| Crystal | Symmetry | Case | experiment | Method | Mean lattice thermal conductivity at 300 K by the Boltzmann equation in a learned potential [W/(m K)] | Lattice thermal conductivity in its best direction at 300 K by the Boltzmann equation in a learned potential [W/(m K)] | Lattice thermal conductivity in its worst direction at 300 K by the Boltzmann equation in a learned potential [W/(m K)] | Ratio of the best direction's lattice thermal conductivity to the worst's at 300 K by the Boltzmann equation in a learned potential | Mean lattice thermal conductivity with one isotope of each element at 300 K by the Boltzmann equation in a learned potential [W/(m K)] | Mean width of the phonons, as a share of their frequency, at 300 K by the Boltzmann equation in a learned potential [%] |
|---|---|---|---|---|---|---|---|---|---|---|
| cubic ZnS | F-43m | temperature: 300 | thermal conductivity 26.5 W/(m K) (zincblende, 273 K) | Boltzmann equation in PET-MAD, on a structure that the potential relaxed and DFT didn't | 43.98 | 43.98 | 43.98 | 1.00 | 50.24 | 1.86 |